bare AlN(10-10) surface, reaction NH3(g) → NH2* + H* (dissociative adsorption; NH2 goes to the Al atom and H to the N atom) at two top atoms that surface each other across a trough (bare Al and bare N), 1.23 nm² cell
functional: HSE06-D3(BJ)//r2SCAN+rVV10
remark: not checked against measurements
adsorption energy prior to reaction, negative for binding: -1.96 eV
reaction energy relative to the separated reactants: -2.10 eV

Ag monomer on W(110)
functional: transition-state theory on RPBE with r2SCAN+rVV10's prefactor
remark: the same calculation in r2SCAN+rVV10 missed its lab check on barriers; only a scale, as the barrier is under 3 kT
surface-diffusion hop rate per path, lowest-barrier direction, 400 °C: 3.2e+10 s⁻¹

SiH3N(CH3)2_ad on the Si termination of tetragonal MoSi2(112) already bearing O adatoms at an areal density of 12.1 nm⁻², 1.24 nm² cell
functional: rev-vdW-DF2
remark: the surface itself rearranges; the layer has a lower arrangement that the search missed; may include a further rebuilding of the surface
shortest N-Si distance (adsorbate N, surface Si): 2.01 Å
C–N bond length in the adsorbate: 1.51 Å
N–Si bond length in the adsorbate: 1.84 Å
max. Si-H bond length (adsorbate): 1.49 Å

gaseous WFCl, name: chlorofluorotungsten
functional: r2SCAN-D4//ωB97X-D3(BJ)
remark: not checked against measurements; a ground state's spin is unsure
adiabatic ionization energy (AIE): 7.82 eV
vertical EA: 1.29 eV
adiabatic electron affinity: 1.65 eV
vertical photodetachment energy of the anion: 1.62 eV

TaN (space group P-62m, No. 189), fluorine trapped by the nitrogen vacancy
functional: RPBE on rescaled r2SCAN geometries
remark: not checked against measurements
log10 of the vacancy concentration per host atom required to trap 50% of the F at 100 °C: -4.7
log10 of the vacancy concentration per host atom required to trap 50% of the F at 400 °C: -3.1
log10 of the vacancy concentration per host atom required to trap 50% of the F at 800 °C: -2.4

amorphous In-Ga-Zn oxide (In:Ga:Zn = 10:1:1), O atom (bonded to 2 In and 1 Ga at 1.82 to 2.28 Å), defect-free, quenched sample 1
functional: LAK on r2SCAN geometries
remark: such values missed their lab check; a learned potential made the glass
¹⁷O quadrupole coupling C_Q (eQV_zz/h): -4.39 MHz

isolated slab of 6 cation layers cleaved from bulk α-Al2O3 (corundum, R-3c) along the (11-20) plane, indexed on a 4.8 × 4.8 × 13.0 Å cell, at +2% biaxial strain, bare
functional: LDA on r2SCAN+rVV10 geometries
remark: not checked against measurements
E_surf (mean of both faces, relative to the equally strained crystal): 2.37 J/m^2
energy relative to the bulk α (corundum, R-3c) phase without strain: 490.5 meV per cation
energy of the equally strained crystal that it was cut from relative to the bulk α (corundum, R-3c) phase without strain: 34.6 meV per cation
absolute vacuum-level difference between the two surfaces: 0.00 eV

Ti (space group P63/mmc, No. 194), vacancy-mediated migration of Ag, on Ti's site, paired with a vacancy of Ti
functional: RPBE on r2SCAN geometries
remark: the same calculation in r2SCAN missed its lab check on differences between solutes
intrinsic diffusion activation energy (equilibrium vacancies): 2.60 eV
activation energy of diffusion at a fixed vacancy concentration: 0.52 eV

a-HfO2 with an OH site density of 6.7 sites/nm², reaction [C2H3O2]* + Hf(NEtMe)4 → NEtMe* + [C2H3O2]Hf(NEtMe)3* (Hf(NEtMe)4 = tetrakis(ethylmethylamido)hafnium) at a full inhibitor layer of acetic acid (bound by AcOH + OH* → C2H3O2* + H2O; 6.7 per nm²), less one molecule per cell,, 1.19 nm² cell
functional: r2SCAN+rVV10
remark: an unconfirmed saddle; one patch of a glass that a learned potential made
min of the two reacting Hf-O distances at the TS: 2.10 Å
reacting Hf-O distance at the transition state (longer of two): 3.51 Å
min of the two reacting N-Hf distances at the TS: 2.34 Å
reacting N-Hf distance at the transition state (longer of two): 3.06 Å

transition structure for the gas-phase conversion of WF6 and Si(OCH3)(OSiH3)3 into W(CH3O)F5 and SiF(OSiH3)3, singlet path; second reactant: a molecular model of a methoxy group; surface modeled: silica
functional: ωB97X-D3(BJ)
r(W–F) for the bond being broken: 2.08 Å
Mayer bond order of the breaking W–F bond: 0.49
r(Si–O) for the bond being broken: 1.81 Å
Mayer bond order of the breaking Si–O bond: 0.71
length of the forming W–O bond: 2.07 Å
Mayer bond order of the forming W-O bond: 0.64

an O vacancy in amorphous In-Ga-Zn oxide (In:Ga:Zn = 3:1:2), 168-atom sample no. 2, Fermi level at the conduction band minimum, against ½O2
functional: HISS
remark: a learned potential made the glass; not checked against measurements
formation energy of the most stable site plus percolation barrier for migration, charge +2: 3.90 eV

dissociative attachment process e + TiCl4(AsH3) → Cl + TiCl3(AsH3)⁻ in the gas phase
functional: PBE0-D3(BJ)//ωB97X-D3(BJ)
remark: not checked against measurements
thermochemical threshold at 0 K: 1.41 eV

amorphous In-Ga-Zn oxide (In:Ga:Zn = 2:1:1), O atom (bonded to 2 In and 1 Ga at 1.86 to 2.08 Å), defect-free, quenched sample 1
functional: HSE06 on r2SCAN geometries
remark: such values missed their lab check; a learned potential made the glass
¹⁷O quadrupole coupling C_Q (eQV_zz/h): 4.62 MHz

the aqueous cleavage of the Si-O bond of Si(OH)2F-OSiH3 (a cluster model of SiO2) by acid hydrolysis with H3O⁺, 3 further explicit waters, etchant at 1 mol/L, associative path
functional: LC-ωPBE-D3(BJ)/SMD//B3LYP-D4
remark: this method missed its lab check; probably too high, as the hydronium must stay beside the bond
free energy of the pre-reaction complex with respect to the isolated reactants at 25 °C: 33.2 kJ mol⁻¹
free energy of intermediate 1 (adduct) at 25 °C with respect to the separated reactants: 61.0 kJ mol⁻¹
relative Gibbs energy of TS2 (2 H transfers, 25 °C, separated reactants = 0): 82.8 kJ mol⁻¹
relative free energy at 25 °C of the adduct formed as the second intermediate, with the sum of the isolated reactants set to zero: 76.0 kJ mol⁻¹
ΔG(separated reactants → Si-O cleavage TS3) at 25 °C: 84.4 kJ mol⁻¹
Gibbs free energy of the product complex relative to the separated reactants at 25 °C: 58.0 kJ mol⁻¹

MoNBr* on the Mo/N-terminated β-Mo2N(001) surface
functional: r2SCAN+rVV10//rev-vdW-DF2
remark: the same calculation in rev-vdW-DF2 missed its lab check
formation energy ΔEf with respect to solid molybdenum and gaseous HBr, NH3 and H2: -1.45 eV

melt-quenched amorphous InGaZnO4 (quench rate 3 K/ps), In atom (neighbours O at 2.05, 2.13, 2.14, 2.17 and 2.41 Å; nearest metal Ga at 3.05 Å; 3.35 Å from the defect) at interstitial H (charge 0; as H on metal; nearest metals Zn at 1.8 Å, Ga at 2.7 Å, Zn at 2.8 Å, Ga at 3.1 Å and Ga at 3.2 Å)
functional: HSE06 on r2SCAN geometries
remark: a learned potential made the glass; this form is never the stable one in HSE06
s-projected atomic spin population (PAW sphere): -0.001 electrons
p-electron spin moment of the atom within its PAW sphere: -0.001 electrons
d-orbital spin population in the atom's PAW sphere: 0.000 electrons

gas-phase reaction MoO2Br2 + Si(OSiH3)3 → MoO2Br + SiBr(OSiH3)3, second reactant: a molecular model of an E′ centre, which is a threefold Si with an unpaired electron; surface modeled: silica
functional: r2SCAN-D4//ωB97X-D3(BJ)
remark: not checked against measurements; the pair has a much lower bound form, so the molecule may stay on the site instead
heat of reaction ΔH at 298 K: -46.6 kJ mol⁻¹

the reaction MoOCl4* → MoOCl3* + Cl* on Mo(110) precovered with 5.3 Cl per nm², 1.12 nm² cell
functional: r2SCAN+rVV10//rev-vdW-DF2
remark: the same calculation in rev-vdW-DF2 missed its lab check on clean surfaces' barriers; the layer rearranges into a higher form than its reference, and a lower one may exist; the clean surface's value is doubtful
transition-state energy relative to that on the clean surface, both referenced to the gas phase: 1.92 eV

cyclo[C(C(CH3)2)CHCHC(CH3)(O)CHCH](ads) + O(ads) → cyclo[C(C(CH2)(CH3))CHCHC(CH3)(O)CHCH](ads) + OH(ads) on Ru(10-11)
functional: rev-vdW-DF2
remark: not checked against measurements
reaction energy relative to isolated adsorbed species, without coadsorbate interactions: 0.07 eV

dissociation of adsorbed Al(CH3)3Br into adsorbed Al(CH3)2Br and CH3 on the Al-terminated Al3Ti(110) surface
functional: harmonic transition-state theory on optB88-vdW//rev-vdW-DF2
remark: the same calculation in rev-vdW-DF2 missed its lab check on barriers; an adsorbate has partly split; only an estimate, as no saddle converged; further bonds break past the saddle
log10(k_rev/s⁻¹) at 300 °C, per site at unit coverages: 7.2

clean C54-TiSi2(001), O atom (bonded to Si and Ti of the surface) of adsorbed atomic O, coverage 0.64 per nm²
functional: PBEsol ΔSCF on r2SCAN+rVV10 geometries
remark: its lab check passed, but had no case like this; the thin slab distorts; the surface is metastable, as it has a lower form
O 1s core-level binding energy relative to EF (calibrated against one experimental peak): 530.07 eV

AlN:Mg,Zr (25 and 25 cat%, respectively), layered hexagonal structure with the layers fixed flat, stress-free, one quasi-random Al24Mg12Zr12N48 cell
functional: HSE06 on r2SCAN+rVV10 geometries
remark: this method missed its lab check
calculated band-gap energy (counting any defect levels): 2.00 eV

surface decomposition of MoO(OH)Cl2* to MoO2Cl2* + H* on the Si termination of Mo3Si(110)
functional: harmonic transition-state theory on RPBE//rev-vdW-DF2
log10(k1/s⁻¹), forward step, T = 200 °C: 4.8
log10(k1/s⁻¹), forward step, T = 300 °C: 6.3
log10(k1/s⁻¹), forward step, T = 400 °C: 7.3
log10(k_rev/s⁻¹) at 300 °C, per site at unit coverages: 8.7

elementary step SiF3I* → SiF3* + I* on the Si-terminated (011) surface of PtSi (axes b < a < c)
functional: RPBE//rev-vdW-DF2
TS energy vs. gas-phase reactant: 0.68 eV